[DFT-HSE06] MgAl2O4 spinel [Fd-3m], substitutional iron on the magnesium site: nearest-neighbor Fe-O distance (charge state +1) = 1.88 Å, distance of the Fe atom from the lattice site, charge +1 = 0.00 Å, nearest-neighbor Fe-O distance (charge state 0) = 1.97 Å, distance of the Fe atom from the lattice site, charge 0 = 0.00 Å, nearest-neighbor Fe-O distance (charge state -1) = 2.03 Å, distance of the Fe atom from the lattice site, charge -1 = 0.00 Å